DFT-PBE gives a sheet of orthorhombic VTaS5 (#25) (1 layer thick) a density of electronic states g(E) within roughly 0.2 eV on either side of the Fermi level of 0.253 states/eV per atom. DFT (r2SCAN) predicts that the (100) surface of ZrCuSiP (P4/nmm) (3.6 Å film) has a density of electronic states g(E) within roughly 0.2 eV on either side of the Fermi level of 0.352 states/eV per atom. DFT (LDA) predicts that the (11-20) surface plane of hexagonal FeNi (#187) (t_film = 7.4 Å) has a density of electronic states g(E) within roughly 0.2 eV on either side of the Fermi level of 1.170 states/eV per atom, a near-EF spin polarization of -60.60 % and a maximum local spin moment of 2.865 μB. DFT-PBE gives In (Im-3m) a density of electronic states g(E) within roughly 0.2 eV on either side of the Fermi level of 0.452 states/eV per atom and a mean carrier speed at the Fermi energy of 15.28 10⁵ m/s.